DFT results

1. wurtzite-structure Al0.75Sc0.25N with 16.7% of its cation sites occupied by Y, biaxially strained (-2%) (0001) film, single Al28Sc12Y8N48 SQS, coherent polarization reversal through the layered hexagonal phase: HSE06 on r2SCAN+rVV10 geometries theoretical E_gap (at the transition state) 2.4 eV
2. bare Co(0001) slab, tetrakis(dimethylamido)zirconium adsorbed, 0.84 nm² supercell, gas pressure 10 Pa: transition-state theory on rev-vdW-DF2//r2SCAN+rVV10 (remark: this method missed its lab check on desorption; crowded by its periodic images) log10 of the equilibrium fractional coverage of the molecular (non-dissociated) precursor state at 250 °C, ignoring its reactions 0.0
3. SiMe2(NMe2)2 adsorbed on bare monoclinic HfO2(-111), coverage 0.76 per nm², intact: r2SCAN+rVV10 (remark: at best metastable, as a reacted form is lower in r2SCAN+rVV10) net QTAIM charge of the adsorbate 0.08 e, vacuum-level change caused by the adsorbate -1.12 eV
4. Si0.5Ge0.5(100)-(2×1), with one H on each dimer atom, reaction Ge-H* + GeH4 → Ge-GeH3* + H2, 1.22 nm² cell, gas at 10 Pa: transition-state theory on HSE06-D3(BJ)//r2SCAN+rVV10 (remark: r2SCAN+rVV10 missed its lab check on sticking probabilities; one random arrangement of the alloy) Arrhenius activation energy at 250 °C, relative to the adsorbed state 2.01 eV, log10 of the first-order rate constant for reaction of the adsorbed species, in s⁻¹, at 250 °C -7.1, log10(k_rev/s⁻¹) at 250 °C -13.5, log10 of the reactive uptake coefficient at 250 °C -19.1
5. ordered GeSe0.75S0.25 in P-1, F-on-S substitution, atomically ordered alloy: DD-RSH-CAM (remark: this method missed its lab check) (1+/1−) charge transition level above the VBM 0.99 eV, (1+/1−) charge transition level below the CBM 0.43 eV
6. amorphous multicomponent oxide with In, Ga and Zn cations in a mole ratio of 1:3:2, O atom (of those within 4 Å) whose 1s level changes most at interstitial H (charge -1): r2SCAN ΔSCF (remark: not checked against measurements; a learned potential made the glass; without the cell's charged background, about 0.2 eV higher per unit of positive charge; some sites aren't minima in HSE06; some sites include a lasting rearrangement of the glass; most sites probably have a lower form) average O 1s binding energy shift of 20 sites with respect to the O average in the defect-free film -0.24 eV, shift in O 1s core-electron binding energy (ΔCEBE) from the O average of the film without defects, minimum of 20 sites -1.07 eV, O 1s binding energy minus its mean over O atoms in the defect-free film, highest of 20 sites 0.32 eV, O 1s XPS binding energy shift from the oxygen average of the defect-free film, mean of the 7 sites coordinated to 2 Ga and 1 Zn -0.02 eV, average O 1s chemical shift for oxygen bonded to 1 In, 1 Ga and 1 Zn (4 sites, relative to the mean oxygen binding energy in the defect-free film) -0.58 eV, average O 1s chemical shift for oxygen bonded to 1 In, 1 Ga and 2 Zn (3 sites, relative to the mean oxygen binding energy in the defect-free film) -0.41 eV
7. reaction Ru(EtCp)(dmpd)* + H* → Ru(EtCp)* + Hdmpd* on Ru(10-15), Hdmpd: 2,4-dimethyl-1,3-pentadiene, dmpd: 2,4-dimethylpentadienyl: r2SCAN+rVV10//rev-vdW-DF2 (remark: this method puts whole depositions too far uphill) ΔEr (each adsorbed species calculated separately) -1.97 eV
8. non-crystalline In-Zn oxide of metal composition In:Zn = 1:1, O atom (bonded to 1 In and 2 Zn; 2.87 Å from the defect) at an O vacancy (charge +2; the missing O was bonded to 3 In and 1 Zn; nearest metals In at 2.1 Å, Zn at 2.5 Å, In at 2.6 Å, In at 2.6 Å and In at 3.5 Å): HSE06 on r2SCAN geometries (remark: such values missed their lab check; a learned potential made the glass; includes a lasting rearrangement of the glass; the sign means little, as η is near 1) ¹⁷O quadrupole coupling C_Q (eQV_zz/h) 4.46 MHz
9. bare C54-TiSi2(001), reaction MoO2Cl2 → MoO2Cl2* (between the inhibitors) at a full inhibitor layer of pyridine (bound by pyridine → C5H4N* + H*; 3.8 per nm²), 1.57 nm² cell: optB88-vdW//r2SCAN+rVV10 (remark: not checked against measurements; a lower path may exist; the adsorbed precursor is ionized, so this holds only at about one per cell; the slab has a lower form; the top may be a constrained point on the way into the layer) activation barrier relative to the adsorbed state 0.27 eV
10. a free-standing (010) film of 6 cation layers cut from monoclinic (P21/c) Hf0.5Zr0.5O2, Hf and Zr in alternate planes, at -1.5% biaxial strain, bare: r2SCAN+rVV10 (remark: not checked against measurements) effective CN in cation plane 1, counted from the surface of higher vacuum energy 5.2, effective CN in cation plane 2, counted from the surface of higher vacuum energy 6.5, effective CN in cation plane 3, counted from the surface of higher vacuum energy 6.6, effective CN in cation plane 4, counted from the surface of higher vacuum energy 6.6, effective CN in cation plane 5, counted from the surface of higher vacuum energy 6.4, effective CN in cation plane 6, counted from the surface of higher vacuum energy 5.2
11. bare W(110), reaction MoCl5 → MoCl4* + Cl* at a full inhibitor layer of iodoethane (bound by EtI → C2H4* + I* + ½ H2; 2.7 per nm²), less one molecule per cell,, 1.48 nm² cell: r2SCAN+rVV10 (remark: not checked against measurements; an unconfirmed saddle; the inhibitors move aside, over an unknown barrier; the reference layer relaxed to a lower form) ΔE‡ relative to the separated reactants -5.57 eV, activation barrier relative to the adsorbed state 0.29 eV, change in transition-state energy on inhibition, inhibited minus uninhibited, most favourable site on each surface 1.19 eV
12. rutile TiO2/ZrO2 (100) superlattice, 2 and 1 cation planes in turn, stress-free, space group Pnn2, the ideal rutile cell's axes, single domain at 0 K and fixed strain: PBEsol (remark: the same calculation in r2SCAN+rVV10 missed its lab check; the rutile cell can't hold a distortion that may lower it; the cell is polar, so this may be a frozen ferroelectric's response; undoped rutile TiO2 comes out much too soft) average static dielectric constant 58.0, total (electronic + ionic) out-of-plane dielectric constant 58.6, static dielectric constant ε0 in the a direction 58.6, static κ along the b axis 65.0, static relative permittivity along the c axis 50.2
13. Si2H6 coadsorbed with acac on Rh(111) (acac preadsorbed at 1.3 nm⁻²), 1.57 nm² cell, acac: acetylacetonate: rev-vdW-DF2 (remark: this method missed its lab check on clean surfaces; an adsorbed state may be short-lived; only a state on top of the layer, and a chemisorbed one may have been missed; it may split as it lands) adsorbate binding energy (negative = attractive) -0.25 eV
14. the (21-31) twin boundary in hcp Os: r2SCAN (remark: this method missed its lab check) interfacial energy of the grain boundary 2.339 J/m2, GB excess volume per unit area 0.32 Å
15. AlN, complex of the Al vacancy and an O-on-N substitution, most stable configuration of each charge state: r2SCAN (remark: the spin is unsure; not checked against measurements) (0/1−) charge transition level above the VBM 1.51 eV, pressure coefficient of the (0/-1) charge transition level with respect to the valence band edge 3 meV/GPa, pressure derivative of the (0/-1) level depth below the conduction-band minimum 39 meV/GPa
16. gaseous tris(diethylamido)gallium (Ga(NEt2)3), C atom (bonded to 2 H, N and C; one of 6 alike), single molecule in vacuum: HSE06 ΔSCF on r2SCAN+rVV10 geometries (remark: its lab check passed, but lacked some of these elements) C 1s binding energy (referenced to the vacuum level, calibrated to one measured line) 290.89 eV, carbon 1s core-electron binding energy shift (ΔCEBE) from C bonded to 4 H in gaseous CH4 0.05 eV
17. Ni_Cu defect 4.1 Å below the Cu(111) surface: rev-vdW-DF2 (remark: this method missed its lab check on pure metals) energy change on replacing one Cu with Ni (solid Cu and ferromagnetic solid Ni reservoirs) -0.07 eV
18. amorphous Al2O3 with 7.2 OH per nm², reaction O-H* + SiMe3(OMe) → O-SiMe3* + MeOH (SiMe3(OMe) = methoxytrimethylsilane), 1.11 nm² cell, gas at 10 Pa: transition-state theory on HSE06-D3(BJ)//r2SCAN+rVV10 (remark: r2SCAN+rVV10 missed its lab check on sticking probabilities; crowded by its periodic images; one patch of a glass that a learned potential made; the slab has a lower form) Arrhenius activation energy at 250 °C, relative to the adsorbed state 1.27 eV, log10 of the first-order rate constant for reaction of the adsorbed species, in s⁻¹, at 250 °C 0.5, log10(k_rev/s⁻¹) at 250 °C 6.5, log10 of the reactive uptake coefficient at 250 °C -8.5
19. InP in F-43m, cleavage fracture along a (110) sheet of H_i defects, cleavage between two atomic planes spaced 2.09 Å, exposing In and P on each face, electrically neutral cell, H areal density in the plane 4.05 atoms/nm² or 1 per primitive mesh: HSE06 on r2SCAN geometries (remark: not checked against measurements) change in relaxed work of separation per H atom (bulk-to-surface segregation energy, negative if embrittling) -1.36 eV, relative change in relaxed cleavage energy compared with the pristine crystal -64.8 %, relaxed W_sep (total for the two surfaces) 0.479 J/m2
20. fcc Cu(111) / Al3W-terminated P6322 Al5W(10-10) junction, listed bottom to top, common cell with 8:1 surface unit cells, peak strain 1.9%, successive crystals' close-packed directions rotated 8°: r2SCAN (remark: an idealized interface) interlayer distance, lower Cu to upper Al5W 0.85 Å, nearest-neighbor Cu-Al separation between the lower Cu and the upper Al5W 2.38 Å, nearest-neighbor Cu-W separation between the lower Cu and the upper Al5W 2.51 Å
21. La3Cu4P4O2 in I4/mmm, r2SCAN structure: r2SCAN with spin–orbit coupling + Boltzmann transport with a constant mean free path (remark: the same calculation in r2SCAN missed its lab check; may not be converged; so anisotropic that a polycrystal's value can lie far from the mean) single-band carrier concentration at 295 K from the absolute value of the mean RH 0.585 ×10²² cm⁻³, μ_Hall/ℓ (T = 295 K, MFP ℓ in nm) 3.18 cm2/V·s
22. InSb in F-43m, tensile loading in the [100] direction, uniaxial stress state: r2SCAN strain energy at 15% tensile strain 106.0 meV/atom, strain energy at 17.5% tensile strain 143.2 meV/atom, strain energy at 20% tensile strain 184.9 meV/atom, strain energy at 22.5% tensile strain 230.1 meV/atom, strain energy at 25% tensile strain 277.6 meV/atom, strain energy at 27.5% tensile strain 326.7 meV/atom
23. free-standing (-111) slab of monoclinic (P21/c) ZrO2 with 2 cation layers, in-plane cell optimized, areas taken as A0 (as cut), no surface passivation: one-shot HSE06 on r2SCAN+rVV10 orbitals and geometries (remark: not checked against measurements) surface formation energy (mean of both faces) 0.9 J/m2, E_rel (reference: bulk monoclinic P21/c) 647.4 meV per cation
24. SiO2/4H-SiC stack with (0001) and (000-1) interfaces (model 4), C dangling bond (backed by three C, a C on a Si site of the top layer) (charge 0; spin moment 1 μB; 1.1 Å into the 4H-SiC from the interface at the Si face (0001) of 4H-SiC; nearest its centre are C at 0.0 Å, C at 1.6 Å and C at 1.6 Å) in a stack: PBEsol on HSE06 geometries (remark: atoms' shifts narrowly missed their lab check; one small model of the interface) average initial-state O 1s BE shift due to the defect for 2 atoms 3.6 Å from its center -0.03 eV, defect-induced C 1s BE shift in the initial-state approximation (one atom, 3.6 Å from the defect center) 0.02 eV
25. Mn + Cs system (two neutral atoms in free space), lowest-energy state found, with respect to the isolated atoms: scalar-relativistic r2SCAN (remark: not checked against measurements) interaction potential at an internuclear distance of 0.3 Å 8506.2 eV, interaction potential at an internuclear distance of 0.35 Å 5752.3 eV, interaction potential at an internuclear distance of 0.4 Å 4041.1 eV, interaction potential at an internuclear distance of 0.45 Å 2899.6 eV, interaction potential at an internuclear distance of 0.5 Å 2079.3 eV, interaction potential at an internuclear distance of 0.6 Å 1120.7 eV
26. reaction cyclo[C(CH2CH3)(Si)CHCHCHCH]* → (EtCp)* + Si* on Si-terminated NiSi2(111): optB88-vdW//rev-vdW-DF2 (remark: not checked against measurements) ΔEr (each adsorbed species calculated separately) -0.36 eV
27. hydroxylated (0001) surface of hexagonal La2O3 with 10.0 OH groups per nm², S atom (in C2H5S; bonded to C, and to La of the surface; accepting 4 H bonds from O) of reacted EtSH (split into C2H5S (on La) and H (on O)), surface coverage 0.83 nm⁻²: r2SCAN ΔSCF on r2SCAN+rVV10 geometries (remark: its lab check passed, but had no case like this; one of several forms of this termination; the surface is metastable, as it has a lower form; other products may be lower; a little less sure, as it converged slowly) binding energy Eb of the sulfur 2p3/2 level with respect to the vacuum level of the surface without adsorbates (calibrated to one measured line) 164.84 eV
28. Au2SnY2 in P42/mnm, cell and coordinates from the r²SCAN meta-GGA: PBEsol + Boltzmann transport with a constant mean free path (remark: not checked against measurements) transverse Lorentz-force magnetoresistance Δρ/ρ (mean over three axes, B × MFP = 100 T nm) 4.2 %, transverse Lorentz-force magnetoresistance Δρ/ρ (mean over three axes, B × MFP = 1000 T nm) 79 %, orbital Δρ∥/ρ0 averaged over three axes at Bℓ = 100 T·nm 1.5 %, orbital Δρ∥/ρ0 averaged over three axes at Bℓ = 1000 T·nm 17 %
29. O + Ga system (two neutral atoms in free space), lowest-energy state found, with respect to the isolated atoms: scalar-relativistic r2SCAN (remark: not checked against measurements) interaction potential at an internuclear distance of 1.5 Å -3.722 eV
30. amorphous multicomponent oxide with In, Ga and Zn cations in a mole ratio of 5:1:6, O atom (bonded to 3 In and 1 Zn at 2.02 to 2.23 Å), pristine structure from quench run 1: r2SCAN (remark: such values missed their lab check; a learned potential made the glass) ¹⁷O quadrupole coupling C_Q (eQV_zz/h) 2.13 MHz, electric-field-gradient (EFG) asymmetry η 0.48
31. the gas-phase reaction SrCp2 + NH3 → SrCp(NH2) + CpH: PBE0-D3(BJ) (remark: not checked against measurements) heat of reaction at 298 K (ΔH, negative if exothermic) 158.1 kJ/mol, entropy change of the reaction at 298 K and 1 bar 33 J/(mol K)
32. Si(110), with one H on each top Si atom, etch step (*Si)(*SiH)2SiCl + HCl(g) → (*Si)(*SiH)SiCl2 + *SiH2 (HCl breaking the Si-Si chain bond), 1.25 nm² cell: r2SCAN+rVV10 Si-Cl distance at the transition state (a bond that the reaction forms) 2.69 Å, Si-H distance at the transition state (a bond that the reaction forms) 1.63 Å, scissile Cl–H bond length in the transition structure 2.01 Å, scissile Si–Si bond length in the transition-state geometry 2.82 Å, lower bound on the wavenumber of the unstable (imaginary) mode at the TS 351 1/cm